At the r2SCAN with semicore states level, an O atom (bonded to 3 In at 2.04 to 2.59 Å) in non-crystalline InGaZnO4 formed by cooling at 3 kelvin per picosecond (defect-free, quenched sample 1) (remark: such values missed their lab check; a learned potential made the glass) shows a C_Q(¹⁷O) of 5.19 MHz.

According to transition-state theory on optB88-vdW//r2SCAN+rVV10, the reaction [C11H19O2]* + HfCl4 → Cl* + [C11H19O2]HfCl3 at a full inhibitor layer of 2,2,6,6-tetramethyl-3,5-heptanedione (enol) (bound by Hthd + OH* → C11H19O2* + H2O; 1.4 per nm²) on amorphous SiO2 with 4.1 OH per nm² (1.45 nm² cell, gas at 10 Pa) (remark: not checked against measurements; an unconfirmed saddle; one patch of a glass that a learned potential made; the reference layer relaxed to a lower form; the slab has a lower form; with estimated vibrations) has a log10 of the surface reaction rate constant relative to the adsorbed state, k in s⁻¹, T = 250 °C of -9.4.